vdW-DF-cx gives tetragonal WMoO$_{6}$ in P4/n (-2.25% strain along [100], no Poisson relaxation) a calculated energy gap of 0.79 eV.
As measured, SiC (4H, P63mc) has a band gap of 3.25 eV (298 K). LDA predicts that trigonal silicon carbide in P3m1 has a calculated energy gap of 0.95 eV.
WC predicts that a 2D form of tin monoselenide (in-plane strain: +2%, biaxial) has a calculated energy gap of 0.92 eV.
PBE predicts that Mg2AsI in P3m1 (-2.25% biaxial strain in the (10-10) plane, other dimensions held) has a calculated energy gap of 1.60 eV.
As measured, unstrained ZrSe2 (1T, P-3m1) has a band gap of 1.1 eV. PBEsol predicts that CdI2-type zirconium diselenide (using the SnSe$_{2}$ cell parameters) (remark: doubtful: the gap is so narrow that the bands may be crossed or inverted) has a calculated energy gap of 0.13 eV.
HSE06 gives orthorhombic KScHf$_{2}$O$_{6}$ in Amm2 a calculated energy gap of 5.14 eV.
PBEsol gives rhombohedral Ge$_{2}$Si$_{3}$C$_{3}$Sn$_{2}$ in R3m ((0001) biaxial strain, ε = +2%) a calculated energy gap of 0.00 eV.
In experiments on unstrained ZnS (8H, P63mc), the band gap is 3.83 eV. r²SCAN predicts that 8H-zinc sulphide in P6$_{3}$mc (uniaxial [0001] strain of +4.5%) has a calculated energy gap of 2.43 eV.